First-principles data

LaYSc2O6 (Pmc21) / r²SCAN / magnetic moment 0.0 μ_B/atom
Fe3Co3Si2 (R3m) / r2SCAN+DMFT at 600 K with a fixed double counting / magnetic-ion character at the poorer band edge in DMFT, set to 0 if gapless or if a wide band determines the gap 0.00 % / mean long-time local moment on iron in dynamical mean-field theory 1.85 Bohr magnetons
MgGa6GeAs8 (110) (F-43m, no. 216) / r²SCAN / E_vac − E_VBM 4.9 eV
CaAgTe2 (C2, no. 5) / r²SCAN / density ρ 5.60 g/cm^3 / E_hull (compound itself excluded from the hull) 20 meV/atom / cohesive energy of the solid 3.35 eV per atom / DOS at E_F 0.11 per eV per atom
KNi6O12 (I4/m, no. 87) / r²SCAN / computed VBM–CBM gap 0.0 eV
alpha-PbO2-type GeO2 (001) / r²SCAN / surface energy σ 1.5 J m-2
KGa2Te6Cl9 (P1, no. 1) / r2SCAN+rVV10 / E_form -1.0 eV per atom
In2TeSe4 (I4/m, no. 87) / r2SCAN+rVV10 / mean atomic volume 28 A^3/atom